First-principles data

| Compound | Case | Functional | Remark | 7th highest harmonic eigenfrequency of the guest with the glass immobilised [cm⁻¹] | 8th highest harmonic eigenfrequency of the guest with the glass immobilised [cm⁻¹] | 9th highest harmonic eigenfrequency of the guest with the glass immobilised [cm⁻¹] | 10th highest harmonic eigenfrequency of the guest with the glass immobilised [cm⁻¹] | 11th highest harmonic eigenfrequency of the guest with the glass immobilised [cm⁻¹] |
|---|---|---|---|---|---|---|---|---|
| a-C:H with a hydrogen content of 36 at.% (simulation cell C96H54) | one NH3 molecule, at one cell's bottleneck, in a ring of 21 C atoms, centred 1.25 Å from the nearest atom of the undisturbed glass, closest contact H to H 1.65 Å, at the transition state | r2SCAN+rVV10 | the glass is a bond-switching model; for the intact gas, which may also react with the glass | 580 | 390 | 270 | 210 | 180 |